Calculated properties

compound & space group & method & result \\
\hline
LaFe$_4$Sn$_6$ & I$\bar{4}$2m, #121 & DFT (r2SCAN) & magnetization 0.49 T; spin polarisation P(E$_F$) 2 % \\
Rb$_3$Np$_2$O$_5$F$_2$ & I4/mmm, #139 & DFT (r2SCAN) & magnetization 0.27 T \\
ScFePt$_6$ & P4/mmm, #123 & DFT (r2SCAN) & magnetization 0.50 T; spin polarisation P(E$_F$) -1 % \\
PbPaCl$_6$ & C2/m, #12 & r²SCAN+rVV10 & magnetization 0.047 T \\
K$_2$Co$_3$F$_8$ & C2/m, #12 & r²SCAN+U & magnetization 0.53 T \\
CsNp(AsO$_4$)$_2$ & P$\bar{3}$, #147 & DFT (r2SCAN) & magnetization 0.10 T \\
Co$_3$Ni$_8$ & C2/m, #12 & DFT (r2SCAN) & magnetization 1.14 T; spin polarisation P(E$_F$) -69 % \\
HfTiFe$_4$ & P$\bar{3}$m1, #164 & DFT (r2SCAN) & magnetization 0.99 T; spin polarisation P(E$_F$) -5 % \\
Y$_{13}$Sc$_3$ & Amm2, #38 & DFT (r2SCAN) & magnetization 0.25 T; spin polarisation P(E$_F$) -2 % \\
FePt$_8$ & I4/mmm, #139 & DFT (r2SCAN) & magnetization 0.51 T; spin polarisation P(E$_F$) 4 % \\
Cr$_2$NiRh$_5$ & I4/mmm, #139 & DFT (r2SCAN) & magnetization 0.28 T; spin polarisation P(E$_F$) 23 % \\
Sr$_7$Ge$_6$ & Pnma, #62 & DFT (r2SCAN) & magnetization 0.019 T; spin polarisation P(E$_F$) -25 % \\
Sr$_2$Ir$_5$Zn$_{12}$ & R$\bar{3}$m, #166 & DFT (r2SCAN) & magnetization 0.026 T; spin polarisation P(E$_F$) -3 % \\
PuCuPO & P4/nmm & DFT (r2SCAN) & magnetization 0.82 T; spin polarisation P(E$_F$) 75 % \\
TaCo$_2$Ir & P4/mmm, #123 & DFT (r2SCAN) & magnetization 0.36 T; spin polarisation P(E$_F$) -63 % \\
Rb$_3$As$_2$ & C2/c, #15 & r²SCAN+rVV10 & magnetization 0.065 T; spin polarisation P(E$_F$) -98 % \\
Fe$_6$Ga$_2$C & P4/mmm, #123 & DFT (r2SCAN) & magnetization 0.61 T; spin polarisation P(E$_F$) -8 % \\
V$_3$Cr$_5$ & P4/mmm, #123 & DFT (r2SCAN) & magnetization 0.076 T; spin polarisation P(E$_F$) -22 % \\
Sc$_2$InN & Cmcm, #63 & DFT (r2SCAN) & magnetization 0.093 T; spin polarisation P(E$_F$) -10 % \\
SrCo$_2$AsP & I4mm, #107 & DFT (r2SCAN) & magnetization 0.16 T; spin polarisation P(E$_F$) 27 % \\
BaSrBiMgO6 & F-43m & DFT (r2SCAN) & magnetization 0.083 T; spin polarisation P(E$_F$) -99 % \\
Ti$_3$RuSe$_6$ & R$\bar{3}$, #148 & DFT (r2SCAN) & magnetization 0.049 T; spin polarisation P(E$_F$) 9 % \\
NaUTiS4 & Imma & DFT (r2SCAN) & magnetization 0.21 T; spin polarisation P(E$_F$) 100 % \\
Pa$_2$ScB$_6$C$_3$ & P6/mmm, #191 & DFT (r2SCAN) & magnetization 0.029 T; spin polarisation P(E$_F$) 14 % \\